DFT results

| Formula | System | Functional | Remark | log10 of the net rate per site in s⁻¹ at 250 °C, for this reaction in the absence of competing ones | log10 of the net rate per site in s⁻¹ at 400 °C, for this reaction in the absence of competing ones | log10 of the net rate per site in s⁻¹ at 550 °C, for this reaction in the absence of competing ones |
|---|---|---|---|---|---|---|
| amorphous SiO<sub>2</sub> surface with an OH density of 4.1 nm⁻² | reaction [C2H2N3]* + MoO2Cl2 → Cl* + [C2H2N3]MoO2Cl at a full inhibitor layer of 1,2,4-triazole (bound by triazole + OH* → C2H2N3* + H2O; 3.4 per nm²), 1.45 nm² cell, gas at 10 Pa | transition-state theory on optB88-vdW//r2SCAN+rVV10 | not checked against measurements; from a constrained structure, not a true saddle; one patch of a glass that a learned potential made; the slab has a lower form; with estimated vibrations | -7.3 | -5.8 | -4.7 |